{"formula": "amorphous mixed oxide of indium, gallium and zinc in the atomic proportions 1:1:2", "case": "13 non-hydroxyl O atoms (those within 4 Å of the defect) at interstitial H (charge +1; as a hydroxyl; nearest metals Ga at 2.3 Å, Zn at 2.4 Å, Zn at 2.5 Å, Zn at 2.6 Å and In at 3.1 Å)", "xc": "r²SCAN", "remark": "not checked against measurements; a learned potential made the glass; without the cell's charged background, about 0.2 eV higher per unit of positive charge", "average O 1s XPS binding-energy shift (initial-state approximation, referenced to the same atoms without the defect) [eV]": 0.14}
{"formula": "substitutional P on Si sites at the (114)[1-10] symmetric tilt grain boundary of C11b-MoSi2", "case": "one solute atom per 0.81 nm²", "xc": "RPBE", "remark": "not checked against measurements; the fracture surfaces are metastable", "Rice-Wang ΔW_sep per solute, no solute migration to a better surface site after cleavage (< 0 embrittling) [eV]": -0.30}
{"formula": "ZnO", "case": "Bi on the Zn site (Bi_Zn), in its lowest form at each charge", "xc": "DD-r²SCAN", "remark": "not checked against measurements", "lowest principal value of the force dipole tensor at defect charge q = +2, Fermi level at the top of the valence band (positive when it dilates the crystal) [eV]": 13.9, "intermediate principal double-force moment of the defect (elastic dipole, positive = expansive), charge +2, Fermi level at the top of the valence band [eV]": 18.0, "P1 in the +2 charge state for EF = Ev (elastic dipole principal values ordered P1 ≥ P2 ≥ P3, positive for dilatation of the crystal) [eV]": 18.0}
{"formula": "GaN", "case": "complex of Be on the Ga site and the H interstitial (Be_Ga–H_i), charge 0, C3v symmetry", "xc": "r²SCAN", "H–N bond length at the defect [Å]": 1.011, "H...N separation between the hydrogen of the defect and the closest acceptor it points towards [Å]": 2.491, "average Be–N bond length over 3 bonds to the defect Be [Å]": 1.704, "total spin moment m_spin [μB]": 0}
{"formula": "α-cristobalite SiO2(101) with 4.9 single silanols per nm²", "case": "gain peak (mostly the O-H stretch of OH bonded to Hf and Si) in the infrared difference spectrum (after less before, reacting groups only, field normal to the surface, 20 cm-1 line width) of the step O-HfCl3* + NH3 → O-HfCl2(NH2)* + HCl (earlier: HfCl4 binds at O-H and loses Cl as HCl), 1.6 nm² cell", "xc": "r²SCAN+rVV10", "remark": "not checked against measurements; the product may have lower forms", "IR band strength gained per cell, quoted for a single line with the same peak height [km/mol]": 9.7}
{"formula": "one W atom on free-standing monolayer h-BN with a single B vacancy, at 2% biaxial tension", "case": "where it lands", "xc": "r²SCAN+rVV10", "W Bader charge [e]": 1.47, "Hirshfeld atomic spin moment, W [μB]": 2.50, "total magnetization [μB]": 3, "minimum W–N distance [Å]": 1.93}
{"formula": "gaseous SiFI3", "case": "name: fluorotriiodosilane", "xc": "ωB97M-V//ωB97X-D3(BJ)", "cation relaxation energy (E_relaxed − E_neutral geometry) [eV]": -0.40, "energy change on structural relaxation of the anion after vertical electron attachment [eV]": -1.14}
{"formula": "gas-phase dissociative electron attachment e⁻ + GaCl2(OiPr) → GaCl2 + OiPr⁻", "xc": "r²SCAN-D4//ωB97X-D3(BJ)", "remark": "not checked against measurements", "thermochemical threshold at 0 K [eV]": 1.85}
{"formula": "reaction AlH3(N(CH3)3)* → AlH3* + N(CH3)3* on Ru(0001) precovered with 13.8 Al per nm²", "case": "1.02 nm² cell", "xc": "optB88-vdW//rev-vdW-DF2", "remark": "the same calculation in rev-vdW-DF2 missed its lab check on clean surfaces' barriers; an adsorbed state may be short-lived; the surface itself rearranges; no saddle, as the path falls straight to the products", "proposed-path barrier height above the adsorbed initial state [eV]": 0.13}
{"formula": "Ag self-diffusion along the Σ11 (113)[1-10] symmetric tilt grain boundary in fcc Ag", "xc": "r²SCAN", "remark": "this method missed its lab check", "diffusion barrier of the Ag vacancy along [1-10] [eV]": 0.19, "diffusion barrier of the Ag vacancy along [33-2] [eV]": 0.56, "Ag self-interstitial migration energy along [1-10] [eV]": 0.35}
{"formula": "Ruddlesden-Popper Ba3Hf2O7", "case": "(001) film at +2% biaxial strain, space group Cmcm, the ideal Ruddlesden-Popper cell's axes a ≤ b, single domain at 0 K and fixed strain", "xc": "LDA", "remark": "not checked against measurements; functionals give different space groups", "min. principal dielectric constant (static)": 19.8, "second-largest eigenvalue of the total (electronic + ionic) dielectric tensor": 55.2, "largest eigenvalue of the static dielectric tensor": 79.5}
{"formula": "the aqueous cleavage of the Si-Si bond of SiH-Si under the dimer of a nine-atom cage cut from Si(100) and capped with H (a cluster model of silicon) by HF", "case": "3 further explicit waters, etchant at 1 mol/L, direct path with no adduct", "xc": "ωB97M-V/SMD//B3LYP-D4", "remark": "this method missed its lab check", "electronic complexation energy (reactant complex minus separated reactants) [kJ/mol]": -22.9, "ΔEel(INT, bond cleaved, new group on the central atom) vs. separated reactants [kJ/mol]": 65.8, "electronic energy of the transition state involving 2 hydrogen transfers (TS2) referenced to the infinitely separated reactants [kJ/mol]": 72.7, "E_elec(PC) rel. to isolated reactants [kJ/mol]": -86.3}
{"formula": "a free-standing (100) film of 6 cation layers cut from polar orthorhombic (Pca21) HfO2", "case": "polar axis c, with 3 H2O taken up on each face per 25 Å² cell", "xc": "r²SCAN+rVV10", "remark": "not checked against measurements; some molecules are loosely bound and turn easily; sensitive to the arrangement of H", "separation of cation layers 1 and 2 (layer 1 at the face with the higher vacuum level) [Å]": 2.615, "separation of cation layers 2 and 3 (layer 1 at the face with the higher vacuum level) [Å]": 2.612, "separation of cation layers 3 and 4 (layer 1 at the face with the higher vacuum level) [Å]": 2.612, "separation of cation layers 4 and 5 (layer 1 at the face with the higher vacuum level) [Å]": 2.612, "separation of cation layers 5 and 6 (layer 1 at the face with the higher vacuum level) [Å]": 2.615}
{"formula": "gas-phase ion-pair dissociation e⁻ + NHCl → NCl⁺ + H⁻ + e⁻", "xc": "B2GP-PLYP-D3(BJ)//ωB97X-D3(BJ)", "remark": "not checked against measurements", "thermochemical threshold at 0 K [eV]": 13.56}
{"formula": "amorphous WO3 with 4.1 OH per nm² (a model of tungsten's native oxide)", "case": "bis(ethylcyclopentadienyl)ruthenium adsorbed on a full inhibitor layer of butylphosphonic acid (bound by BuPO3H2 + OH* → PC4H10O3* + H2O; 1.4 per nm²), less one molecule per cell,, 1.46 nm² cell", "xc": "transition-state theory on r²SCAN+rVV10", "remark": "not checked against measurements; one patch of a glass that a learned potential made; with estimated vibrations", "activation energy of non-dissociative desorption at 250 °C (Arrhenius) [eV]": 1.25, "log10 of the attempt frequency for molecular desorption in s⁻¹ at 250 °C": 18.2, "log10(k_des/s⁻¹) for molecular desorption at 150 °C": 3.3, "log10(k_des/s⁻¹) for molecular desorption at 250 °C": 6.2, "log10(k_des/s⁻¹) for molecular desorption at 350 °C": 8.1}
{"formula": "substrate-free Hf0.5Zr0.5O2 film 7 cation layers thick, cut parallel to the (100) plane of the tetragonal P42/nmc crystal", "case": "indexed on a 3.6 × 3.6 × 5.2 Å cell, Hf and Zr in alternate planes, bare", "xc": "HSE06 on r²SCAN+rVV10 geometries", "remark": "not checked against measurements; the film left that phase as it relaxed, and what it became depends on the search; the k-mesh can miss a band edge", "two-surface average ionization energy (IE) [eV]": 6.35, "mean electron affinity of the two faces [eV]": 1.45, "computed bandgap energy (counting any surface states) [eV]": 4.9}